compound & symmetry & functional & magnetic moment [μ_B/atom] \\
\hline
AgCs₃Cl₄ & C2 & r2SCAN & 0.00 \\
Sn₃Ca₅H & I4/mcm & r²SCAN+rVV10 & 0.06 \\
Cr₃TlO₈ & C2/m & r²SCAN+rVV10 & 0.00 \\
Ba2TeSe3 & P1 & r²SCAN+rVV10 & 0.00 \\